single adatom of Pt at a step of type A (square microfacet) on Au(111) / transition-state theory on r2SCAN+rVV10 (remark: this method missed its lab check on barriers) / rate per path of hopping on the terrace (25 °C): 8.3e+08 s⁻¹ / rate per path of hopping on the terrace (100 °C): 3.8e+09 s⁻¹ / rate per path of hopping on the terrace (250 °C): 2.2e+10 s⁻¹ / rate per path of hopping on the terrace (400 °C): 5.7e+10 s⁻¹
otherwise H-covered Si(110), band of the Si-H stretch of SiH3 bonded to Si (the lower in wavenumber of 2 such; 2 modes per cell) at the reacting site after the step SiH3CH3(g) → SiH3* + CH3* (at two bonded surface atoms (bare Si and bare Si)), 1.3 nm² cell / r2SCAN+rVV10 (remark: the product may have lower forms) / harmonic wavenumber (intensity-weighted mean): 2199 cm-1 / anharmonic wavenumber (Morse estimate): 2122 cm-1 / harmonic wavenumber with D in place of H: 1581 cm-1
polar orthorhombic HfO2 (space group 29) with cation-site Er at 6.25% and compensating O vacancies on 1.56% of the O sublattice, in-plane lattice fixed to the polar phase's (001) plane at -2% biaxial strain, most stable orientation of this phase, one Hf30Er2O63 special quasirandom structure / r2SCAN+rVV10 (remark: not checked against measurements) / shortest edge of the pseudocubic cell: 4.931 Å / middle edge of the pseudocubic cell: 5.139 Å / longest edge of the pseudocubic cell: 5.266 Å
corundum (Al2O3), Ge substituting for Al adjacent to La substituting for Al, charge 0, spin 1/2, about C1 symmetry, nucleus: O with 3 Al at 1.84 to 1.98 Å, 1 Ge at 2.15 Å and 1 La at 2.82 Å, 2.15 Å from the atom with the most spin / r2SCAN on HSE06 geometries (remark: this charge is never the stable one; in a test radical the isotropic part was over 25% off the all-electron value) / isotropic ¹⁷O hyperfine coupling a: -147 MHz / axial ¹⁷O hyperfine coupling b (A∥ = a + 2b): -22.6 MHz